Computed values

HSEsol predicts that CoRh$_{3}$Si$_{8}$ (space group Pm$\bar{3}$m) (remark: doubtful: it includes the strain energy of another functional's geometry) has a mixing enthalpy with respect to Fm$\bar{3}$m CoSi$_{2}$ and Fm$\bar{3}$m RhSi$_{2}$ of -7.135 meV/atom.